{"compound": "tetragonal CuInS2(110) covered by orthorhombic BaTiO3(010)", "method": "r2SCAN+rVV10", "work of separation [J/m²]": 1.21, "shortest distance across [Å]": 2.24, "interface dipole [eV]": -1.16}
{"compound": "junction between In0.0625Al0.0625Ga0.875Sb and AlxGa1−xSb (x = 0.4375), coherently strained to (001)-oriented GaSb", "method": "HSE06+SOC", "electron barrier from the first layer into the second [eV]": 0.352, "hole barrier from the first layer into the second [eV]": 0.185, "calculated first layer's gap [eV]": 0.583, "calculated second layer's gap [eV]": 1.12}